Q: What does transition-state theory on ωB97M-V//r2SCAN+rVV10 give for the reaction MoOF4 → MoOF3* + F* (opening one of the surface's Si-O bonds) on amorphous SiO2 with 4.1 OH per nm² (1.45 nm² cell, gas at 10 Pa) (remark: r2SCAN+rVV10 missed its lab check on sticking probabilities; one patch of a glass that a learned potential made; the product can fall back, so it assumes a further step that takes 1 s; the slab has a lower form; with estimated vibrations)?
A: The log₁₀ of the net reaction rate per surface site (s⁻¹) at 150 °C, side reactions ignored is 1.7, the log₁₀ of the net reaction rate per surface site (s⁻¹) at 250 °C, side reactions ignored is 0.2, the log₁₀ of the net reaction rate per surface site (s⁻¹) at 350 °C, side reactions ignored is -2.0 and the log₁₀ of the net reaction rate per surface site (s⁻¹) at 450 °C, side reactions ignored is -3.7.